Calculated properties

formula  case  functional  largest C–Al–N bond angle [deg]
gaseous AlMe3(NCMe)⁺  doublet, cation of: (acetonitrile)trimethylaluminium  ωB97X-D3(BJ)  108